r²SCAN run on YSc2RhAl3Si2 (space group Amm2), neutral Sc vacancy, 36-atom cell finished: near-Fermi-level density of states (DOS, window half-width ≈ 0.4 eV) = 0.274 states/eV per atom
HSE06 run on Hf3AlN2 (space group P63/mmc), substitutional Zn impurity at the Al site, 1 in 8 finished: near-Fermi-level density of states (DOS, window half-width ≈ 0.4 eV) = 0.313 states/eV per atom
LDA run on BaAuO2 (space group C2/m) finished: near-Fermi-level density of states (DOS, window half-width ≈ 0.4 eV) = 1.098 states/eV per atom
SOGGA run on B2 PdAl finished: near-Fermi-level density of states (DOS, window half-width ≈ 0.4 eV) = 0.325 states/eV per atom
r²SCAN run on YMn2Al2C (space group P4/mmm), neutral Mn on the Al site, 24-atom cell finished: near-Fermi-level density of states (DOS, window half-width ≈ 0.4 eV) = 0.450 states/eV per atom, spin polarization P close to the Fermi level = -18.42 %, net spin magnetic moment per cell = 14.35 μ_B, highest spin moment of any atom = 3.675 μ_B
PBEsol run on Fe3Pt (space group Pm-3n), Au substituting for Pt, 1 in 8 finished: near-Fermi-level density of states (DOS, window half-width ≈ 0.4 eV) = 0.890 states/eV per atom, spin polarization P close to the Fermi level = -45.28 %, net spin magnetic moment per cell = 67.25 μ_B, highest spin moment of any atom = 2.711 μ_B
r²SCAN run on CaZn2Ga3 (space group P6/mmm), Au substituting for Zn, 1 in 12 finished: near-Fermi-level density of states (DOS, window half-width ≈ 0.4 eV) = 0.313 states/eV per atom
BEEF-vdW run on MnGa4 (space group R-3m), substitutional Cu impurity at the Mn site, 1 in 6 finished: near-Fermi-level density of states (DOS, window half-width ≈ 0.4 eV) = 0.429 states/eV per atom, spin polarization P close to the Fermi level = 10.33 %, net spin magnetic moment per cell = 3.154 μ_B, highest spin moment of any atom = 1.381 μ_B